Computed values

At the PBEsol level, tetragonal CoFeMn (space group I4mm, #107) (+2% uniaxial strain along [100]) shows a cell volume per atom of 11.1 Å³ per atom.